At the DFT-PBEsol level, the band of the rock of CH2 bonded to C and Si (mixed with the rock of CH2 bonded to two C; the lower in wavenumber of 2 such; one mode per cell) at the reacting site after the step O-H* + Si(nPr)(OMe)3 → O-Si(nPr)(OMe)2* + MeOH on a-SiO2 surface at a coverage of 4.1 OH/nm² (cell covering 1.5 square nanometres) (remark: not checked against measurements; one small patch, and a learned potential made the glass; the product may have lower forms; less sure, as it couples to atoms that were held) shows an absolute IR intensity A per cell (E-field perpendicular to the surface) of 19 km/mol. According to r2SCAN+rVV10, the band of the umbrella of SiH3 bonded to Ge (one mode per cell) at the reacting site after the step SiH3Cl(g) → SiH3* + Cl* (at the two atoms of one dimer (bare Ge and bare Ge)) on otherwise H-passivated Si(001)-(2×1) surface (cell covering 2.4 square nanometres) (remark: not checked against measurements; this method's intensities are noisy on Si and Ge, and weak ones by twofold or more; the product may have lower forms) has an absolute IR intensity A per cell (E-field perpendicular to the surface) of 130 km/mol. According to DFT-PBEsol, the band of the C-H stretch of CH3 bonded to C (the 3rd highest in wavenumber of 3 such; one mode per cell) at the reacting site after the step Hf(NEtMe)4 → Hf(NEtMe)3* + NEtMe* on bare (0001) surface of β-Si3N4 (cell covering 1.5 square nanometres) (remark: not checked against measurements; the product may have lower forms) has an absolute IR intensity A per cell (E-field perpendicular to the surface) of 18 km/mol.